Computed values

[r2SCAN] amorphous SiO2/HfO2 with an oxide layer of 75% Ho and 25% B (remark: a learned potential made the glass): change in thickness on adding the layer = 2.37 Å, formation energy per cation from the crystalline oxide = -0.053 eV
[r2SCAN] stack with a mixed oxide of niobium (50%) and yttrium (50%) between amorphous SiO₂ and amorphous HfO₂ (remark: a learned potential made the glass): change in thickness on adding the layer = 2.93 Å, formation energy per cation from the crystalline oxide = -0.154 eV
[r2SCAN] stack with a mixed oxide of neodymium (75%) and vanadium (25%) between amorphous SiO₂ and amorphous HfO₂ (remark: a learned potential made the glass): change in thickness on adding the layer = 2.87 Å, formation energy per cation from the crystalline oxide = -0.430 eV
[r2SCAN] amorphous SiO2/HfO2 with an oxide layer of 50% Gd and 50% Po (remark: a learned potential made the glass): change in thickness on adding the layer = 2.88 Å, formation energy per cation from the crystalline oxide = -0.103 eV
[r2SCAN] amorphous SiO2/HfO2 with an oxide layer of 50% Be and 50% Zr (remark: a learned potential made the glass): change in thickness on adding the layer = 1.89 Å, formation energy per cation from the crystalline oxide = 0.390 eV
[r2SCAN] amorphous SiO2/HfO2 with an oxide layer of 75% Al and 25% Ho (remark: a learned potential made the glass): change in thickness on adding the layer = 2.10 Å, formation energy per cation from the crystalline oxide = 0.302 eV
[r2SCAN] stack with a mixed oxide of scandium (75%) and aluminum (25%) between amorphous SiO₂ and amorphous HfO₂ (remark: a learned potential made the glass): change in thickness on adding the layer = 2.08 Å, formation energy per cation from the crystalline oxide = 0.279 eV
[r2SCAN] stack with a mixed oxide of holmium (75%) and molybdenum (25%) between amorphous SiO₂ and amorphous HfO₂ (remark: a learned potential made the glass): change in thickness on adding the layer = 2.94 Å, formation energy per cation from the crystalline oxide = -0.076 eV
[r2SCAN] stack with a mixed oxide of gadolinium (75%) and neodymium (25%) between amorphous SiO₂ and amorphous HfO₂ (remark: a learned potential made the glass): change in thickness on adding the layer = 2.67 Å, formation energy per cation from the crystalline oxide = -0.198 eV
[r2SCAN] stack with a mixed oxide of carbon (75%) and scandium (25%) between amorphous SiO₂ and amorphous HfO₂ (remark: a learned potential made the glass): change in thickness on adding the layer = 3.38 Å, formation energy per cation from the crystalline oxide = -0.019 eV
[r2SCAN] stack with a mixed oxide of gallium (50%) and tin (50%) between amorphous SiO₂ and amorphous HfO₂ (remark: a learned potential made the glass): change in thickness on adding the layer = 2.43 Å, formation energy per cation from the crystalline oxide = 0.567 eV
[r2SCAN] stack with a mixed oxide of neodymium (75%) and germanium (25%) between amorphous SiO₂ and amorphous HfO₂ (remark: a learned potential made the glass): change in thickness on adding the layer = 2.70 Å, formation energy per cation from the crystalline oxide = -0.302 eV
[r2SCAN] SiO₂/HfO₂ (amorphous, dipole layer: Rb oxide) (remark: a learned potential made the glass): change in thickness on adding the layer = 2.87 Å, formation energy per cation from the crystalline oxide = -1.72 eV
[r2SCAN] stack with a mixed oxide of cesium (75%) and scandium (25%) between amorphous SiO₂ and amorphous HfO₂ (remark: a learned potential made the glass): change in thickness on adding the layer = 3.47 Å, formation energy per cation from the crystalline oxide = -1.26 eV
[r2SCAN] stack with a mixed oxide of beryllium (75%) and dysprosium (25%) between amorphous SiO₂ and amorphous HfO₂ (remark: a learned potential made the glass): change in thickness on adding the layer = 1.44 Å, formation energy per cation from the crystalline oxide = 0.320 eV
[r2SCAN] SiO₂/HfO₂ (amorphous, dipole layer: La oxide) (remark: a learned potential made the glass): change in thickness on adding the layer = 2.96 Å, formation energy per cation from the crystalline oxide = -0.531 eV